First-principles data

| Formula | System | Method | Remark | Result |
|---|---|---|---|---|
| NH₂/NH-terminated β-Si₃N₄(0001) (6.0 NH₂/nm², 6.0 NH/nm²) | etch step (*N)Si(OH)3 + H2O(g) → *NH + Si(OH)4(g) (H2O breaking the last Si-N back bond, with a neighbouring group of the surface as the proton's relay; once the site has reacted with 2 H2O), cell area 1.50 nm² | transition-state theory on RPBE//r2SCAN+rVV10 | r2SCAN+rVV10 missed its lab check on barriers; a lower path may exist | log10 of the reaction rate per free site in s⁻¹ from the gas phase at 1 Torr and 25 °C -13.6; log10 of the reaction rate per free site in s⁻¹ from the gas phase at 1 Torr and 250 °C -5.6; log10 of the reaction rate per free site in s⁻¹ from the gas phase at 1 Torr and 600 °C -1.2; log10 of the rate constant in s⁻¹ for reaction from the adsorbed state at 25 °C -6.3; log10 of the rate constant in s⁻¹ for reaction from the adsorbed state at 250 °C 3.1 |
| α-cristobalite SiO2(101) with 4.9 single silanols per nm² | reaction O-SbCl2* + H2S → O-SbCl(SH)* + HCl (co-reactant's ligand exchange; following O-H* + SbCl3 → O-SbCl2* + HCl; the grafted Sb is bonded to one O of the surface), 1.63 nm² cell | transition-state theory on r2SCAN+rVV10 | this method missed its lab check on barriers; a higher saddle may lie on the way; the products lie above the transition state | log10 of the reaction rate per free site in s⁻¹ from the gas at 1 Torr and 100 °C -1.4; log10 of the reaction rate per free site in s⁻¹ from the gas at 1 Torr and 200 °C -0.8; log10 of the reaction rate per free site in s⁻¹ from the gas at 1 Torr and 300 °C -0.4; log10 of the reaction rate per free site in s⁻¹ from the gas at 1 Torr and 400 °C -0.1; log10 of the rate constant in s⁻¹ from the adsorbed state at 100 °C 2.7; log10 of the rate constant in s⁻¹ from the adsorbed state at 200 °C 4.4 |
| H-terminated Ge(110) (one H per surface Ge atom) | etch step (*Ge)(*GeH)2GeH + HBr(g) → (*GeH)2GeHBr + *GeH (HBr breaking the Ge-Ge back bond), cell area 1.36 nm² | transition-state theory on HSE06-D3(BJ)//r2SCAN+rVV10 | r2SCAN+rVV10 missed its lab check on barriers | log10 of the reaction rate per free site in s⁻¹ from the gas phase at 1 Torr and 25 °C -26.8; log10 of the reaction rate per free site in s⁻¹ from the gas phase at 1 Torr and 250 °C -13.9; log10 of the reaction rate per free site in s⁻¹ from the gas phase at 1 Torr and 600 °C -6.9; log10 of the rate constant in s⁻¹ for reaction from the adsorbed state at 25 °C -20.7; log10 of the rate constant in s⁻¹ for reaction from the adsorbed state at 250 °C -6.5 |
| otherwise H-passivated 4H-SiC (112̄0) surface | reaction SiH2(g) + CH3* → CH2(SiH3)* (insertion in a surface bond) at a surface Si atom, H* on a neighboring C, 1.07 nm² periodic cell | transition-state theory on RPBE//r2SCAN+rVV10 | not checked against measurements | log10 of the reaction rate per free site (s⁻¹) from the gas phase at 1 Torr and 1100 °C 0.4; log10 of the reaction rate per free site (s⁻¹) from the gas phase at 1 Torr and 1350 °C 0.9; log10 of the reaction rate per free site (s⁻¹) from the gas phase at 1 Torr and 1600 °C 1.3 |
| Si0.5Ge0.5(100)-(2×1), with one Cl on each dimer atom | etch step (*GeCl)(*Si)2SiCl + HCl(g) → (*GeCl)(*Si)SiCl2 + *SiH (HCl breaking the Si-Si back bond), at the Si that starts bonded to Cl at 2.05, Si at 2.34, Si at 2.36 and Ge at 2.47 Å, whose 2.36 Å bond breaks, 1.22 nm² cell | transition-state theory on r2SCAN+rVV10 | this method missed its lab check on barriers; one random arrangement of the alloy | log10 of the reaction rate per free site in s⁻¹ from the gas phase at 1 Torr and 25 °C -21.4; log10 of the reaction rate per free site in s⁻¹ from the gas phase at 1 Torr and 250 °C -11.0; log10 of the reaction rate per free site in s⁻¹ from the gas phase at 1 Torr and 600 °C -5.3; log10 of the rate constant in s⁻¹ for reaction from the adsorbed state at 25 °C -15.3; log10 of the rate constant in s⁻¹ for reaction from the adsorbed state at 250 °C -4.0 |
| bare Ni(111) | etch step CH3Cl(g) → CH3 (on 3 Ni) + Cl (on 3 Ni) (CH3Cl breaking its C-Cl bond), 0.83 nm² cell | transition-state theory on RPBE//r2SCAN+rVV10 | not checked against measurements | log10 of the reaction rate per free site (s⁻¹) from the gas at 1 Torr and 25 °C -10.4; log10 of the reaction rate per free site (s⁻¹) from the gas at 1 Torr and 250 °C -4.6; log10 of the reaction rate per free site (s⁻¹) from the gas at 1 Torr and 600 °C -1.2 |
| otherwise H-covered Si(001)-(2×1) with SB steps (rebonded) | reaction C2H4(g) → C2H4* (addition to dangling bonds; one C atom bonds to each site) at the two atoms of the upper terrace's last dimer (bare Si and bare Si), 4.73 nm² supercell | transition-state theory on HSE06-D3(BJ)//r2SCAN+rVV10 | r2SCAN+rVV10 missed its lab check on barriers | log10 of the reaction rate per free site in s⁻¹ from the gas at 1 Torr and 400 °C 4.7; log10 of the reaction rate per free site in s⁻¹ from the gas at 1 Torr and 600 °C 4.1; log10 of the reaction rate per free site in s⁻¹ from the gas at 1 Torr and 800 °C 3.7; log10 of the reaction rate per free site in s⁻¹ from the gas at 1 Torr and 1000 °C 3.5 |
| bare GaAs(110) with an in-plane strain of +3.0% | reaction PH3(g) → PH2* + H* (dissociative adsorption; PH2 goes to the Ga atom and H to the As atom) at two bonded surface atoms (bare Ga and bare As), 1.44 nm² supercell | transition-state theory on r2SCAN+rVV10 | this method missed its lab check on barriers | log10 of the reaction rate per free site in s⁻¹ from the gas at 1 Torr and 400 °C -1.0; log10 of the reaction rate per free site in s⁻¹ from the gas at 1 Torr and 550 °C -0.4; log10 of the reaction rate per free site in s⁻¹ from the gas at 1 Torr and 700 °C 0.2; log10 of the rate constant in s⁻¹ from the adsorbed state at 400 °C 3.5; log10 of the rate constant in s⁻¹ from the adsorbed state at 550 °C 5.1; log10 of the rate constant in s⁻¹ from the adsorbed state at 700 °C 6.2 |
| fluorinated monoclinic ZrO₂(1̄11) surface at a F coverage of 18.0 nm⁻² | ligand transfer F* + SiCl4 → Cl* + SiFCl3, which hands Cl to a top Zr atom (originally bonded to 5 F and 3 O; already with 1 Cl in place of as many F), 1.33 nm² supercell | transition-state theory on HSE06-D3(BJ)//r2SCAN+rVV10 | r2SCAN+rVV10 missed its lab check on barriers; a higher saddle may lie on the way; the products lie above the transition state; the starting surface has a lower form; the surface is metastable, as it has a lower form | log10 of the reaction rate per free site (s⁻¹) from the gas at 1 Torr and 150 °C -7.6; log10 of the reaction rate per free site (s⁻¹) from the gas at 1 Torr and 250 °C -6.1; log10 of the reaction rate per free site (s⁻¹) from the gas at 1 Torr and 350 °C -5.0; log10 of the rate constant (s⁻¹) from the adsorbed state at 150 °C -3.1; log10 of the rate constant (s⁻¹) from the adsorbed state at 250 °C -0.5; log10 of the rate constant (s⁻¹) from the adsorbed state at 350 °C 1.4 |
| bare monoclinic WO3(001) | etch step F2(g) → F (on 1 O) + F (on 1 W) (F2 breaking its F-F bond), 1.08 nm² cell | transition-state theory on RPBE//r2SCAN+rVV10 | not checked against measurements; a lower path may exist | log10 of the reaction rate per free site (s⁻¹) from the gas at 1 Torr and 25 °C -6.0; log10 of the reaction rate per free site (s⁻¹) from the gas at 1 Torr and 250 °C -2.6; log10 of the reaction rate per free site (s⁻¹) from the gas at 1 Torr and 600 °C -0.7 |
| clean In₀.₅Ga₀.₅As(110) | etch step CH3Cl(g) → CH3 (on 1 As) + Cl (on 1 In) (CH3Cl breaking its C-Cl bond), cell area 1.46 nm² | transition-state theory on rev-vdW-DF2//r2SCAN+rVV10 | not checked against measurements; the alloy is an ordered stand-in | log10 of the reaction rate per free site in s⁻¹ from the gas phase at 1 Torr and 25 °C -0.4; log10 of the reaction rate per free site in s⁻¹ from the gas phase at 1 Torr and 250 °C 0.7; log10 of the reaction rate per free site in s⁻¹ from the gas phase at 1 Torr and 600 °C 1.5; log10 of the rate constant in s⁻¹ for reaction from the adsorbed state at 25 °C 2.3; log10 of the rate constant in s⁻¹ for reaction from the adsorbed state at 250 °C 6.4; log10 of the rate constant in s⁻¹ for reaction from the adsorbed state at 600 °C 8.7 |
| fluorinated monoclinic HfO₂(1̄11) surface at a F coverage of 18.3 nm⁻² | ligand transfer F* + Al(CH3)3 → CH3* + AlF(CH3)2, which hands CH3 to a top Hf atom (originally bonded to 5 F and 3 O; already with 1 CH3 in place of as many F), 1.31 nm² supercell | transition-state theory on rev-vdW-DF2//r2SCAN+rVV10 | r2SCAN+rVV10 missed its lab check on barriers; a higher saddle may lie on the way; a surface atom is also pulled from its site; the products lie above the transition state; the starting surface has a lower form; the surface is metastable, as it has a lower form | log10 of the reaction rate per free site (s⁻¹) from the gas at 1 Torr and 150 °C -3.2; log10 of the reaction rate per free site (s⁻¹) from the gas at 1 Torr and 250 °C -2.8; log10 of the reaction rate per free site (s⁻¹) from the gas at 1 Torr and 350 °C -2.5; log10 of the rate constant (s⁻¹) from the adsorbed state at 150 °C 2.3; log10 of the rate constant (s⁻¹) from the adsorbed state at 250 °C 4.1; log10 of the rate constant (s⁻¹) from the adsorbed state at 350 °C 5.2 |